Computed values

Calculations on amorphous Al₀.₅₄Hf₀.₄₆O₁.₆N₀.₀₈ with r²SCAN+rVV10 (remark: a learned potential made the glass) yield a Cahill-Pohl minimum thermal conductivity at 300 K of 1.1 W/(m K), a Cahill-Pohl minimum thermal conductivity at high temperature of 1.3 W/(m K), a longitudinal speed of sound of 5.72 km/s and a transverse speed of sound of 3.02 km/s. With r²SCAN+rVV10, we obtain for amorphous B68N32 at 3.021 g/cm³ (remark: a learned potential made the glass; this method failed its lab check; its conductivities tend to be low) a Allen-Feldman thermal conductivity at 300 K of 2.19 W/(m K) and a thermal diffusivity at 300 K of 0.835 mm²/s.